Calculated properties

Crystal; Case; Functional; Remark; Mo 3d5/2 core-level binding energy (CLBE, Fermi-level reference, aligned to one measured peak) [eV]; XPS chemical shift of Mo 3d5/2 from the substrate component [eV]
clean (110) surface of molybdenum; "surface Mo atom (bonded to 10 Mo, and to O of the adsorbate; 0.1 Å above the adsorbate-free surface's top heavy atom; one of 2 alike) beside intact adsorbed SO2, adsorbate coverage of 0.89 per nm²"; RPBE ΔSCF on r2SCAN+rVV10 geometries; at best metastable, as a reacted form is lower; 227.86; -0.03